- Ta3AsP2 in P-6m2, (11-20) surface, 6.6 Å film: GGA-PBEsol electron affinity 4.65 eV
- Y$_{2}$MgBaO$_{5}$(100) in Immm, orthorhombic, t$_{film}$ = 3.8 Å: vdW-DF-cx electron affinity 1.06 eV
- ordered PtS$_{0.5}$Se$_{1.5}$ in Pm, monoclinic, 2D sheet, 1-layer slab: vdW-DF2 (remark: doubtful) electron affinity 4.89 eV
- HfS$_{2}$, 2D sheet: HSE electron affinity 4.87 eV
- SnPo(110) in F-43m, cubic, t$_{film}$ = 10.2 Å: GGA-PBEsol electron affinity 4.26 eV
- CuF$_{3}$, 2D sheet: MS1 electron affinity 8.18 eV
- InAl3As3Sb in P3m1, (11-20) surface, 4.2 Å film: LDA electron affinity 3.75 eV
- hexagonal BaBr$_{2}$(10-10) in P-62m, hexagonal, t$_{film}$ = 21.9 Å: GGA-PBEsol electron affinity 2.75 eV